{"compound": "Pt2TiAl6", "space_group": "C2/m", "system": "substitutional Cd on the Al site (Cd_Al) (4-fold site), 1 in 24", "method": "DFT (PBE)", "density of states within about 0.4 eV of the Fermi level [states/eV per atom]": 0.603}